crystal; system; method; remark; I_IR per cell (E ⊥ surface) [km/mol]
low-cristobalite SiO2(101) (single-silanol coverage: 4.9 nm⁻²); band of the symmetric C-H stretch of CH3 bonded to O (3 modes per cell) at the reacting site after the step Hf-O-H* + Ti(OMe)4 → Hf-O-Ti(OMe)3* + MeOH (earlier: HfCl4 binds at O-H and loses Cl as HCl, then H2O replaces the grafted group's Cl with OH, releasing HCl (three times)), 1.6 nm² cell; PBEsol; "not checked against measurements; the product may have lower forms"; 61